DFT results

PtTiSe4 (space group P-3m1, #164), neutral Se-site vacancy (VSe) (next to 3 Ti), 24-site supercell, all Δμ = 0 relative to the elemental phases by PBE+D3(BJ) → E_form 2.94 eV